Calculated properties

| Formula | Space group | Functional | net spin moment [Bohr magnetons per atom] |
|---|---|---|---|
| LiLuCu$_2$F$_8$ | I422 | DFT-r2SCAN | 0.0 |
| PbPdNpSe$_3$ | P2$_1$/m | r²SCAN+rVV10 | 0.0 |
| AgV$_4$Se$_8$ | F$\bar{4}$3m | DFT-r2SCAN | 0.5 |
| Mg$_2$CoSn$_2$ | C2/c | DFT-r2SCAN | 0.0 |
| Y$_3$CrS$_6$ | Pnnm | DFT-r2SCAN | 0.3 |
| CsCeGaSe$_4$ | P2$_1$/m | r²SCAN+rVV10 | 0.0 |
| Zr$_3$TaFe$_8$ | R3m | DFT-r2SCAN | 1.2 |
| TaCoRhZn | F$\bar{4}$3m | DFT-r2SCAN | 0.0 |
| SrCoGe | P4/nmm | r²SCAN+rVV10 | 0.0 |
| W$_2$Fe$_3$Ga$_2$ | R3m | DFT-r2SCAN | 0.0 |
| Ra2CoNbO6 | I4/mmm | r²SCAN+U | 0.0 |
| Ti$_6$Nb$_3$Zn | P2$_1$/m | DFT-r2SCAN | 0.0 |
| K$_3$Li$_2$ZnF$_8$ | C2/m | DFT-r2SCAN | 0.0 |
| HgMn$_5$Br$_{12}$ | C2/m | r²SCAN+U+rVV10 | 0.3 |
| vanadomalayaite (CaVSiO$_5$) | - | r²SCAN+U | 0.0 |
| NaLa2RhO6 | P21/c | DFT-r2SCAN | 0.2 |
| Rb$_2$CoF$_4$ | I4/mmm | r²SCAN+U | 0.0 |
| BaTi6O11 | Cmc21 | r²SCAN+U | 0.0 |
| Mn$_2$NiSi | I$\bar{4}$m2 | DFT-r2SCAN | 0.1 |
| PuRuB$_2$ | Pnma | DFT-r2SCAN | 1.1 |
| K$_2$MnSnI$_6$ | R$\bar{3}$ | r²SCAN+U+rVV10 | 0.0 |
| ScZr$_5$Zn$_4$ | P4/mmm | DFT-r2SCAN | 0.1 |
| Pb$_2$MnReO$_6$ | C2/m | r²SCAN+U | 0.4 |
| Mn$_5$Pd$_{15}$B | P4/mmm | DFT-r2SCAN | 1.1 |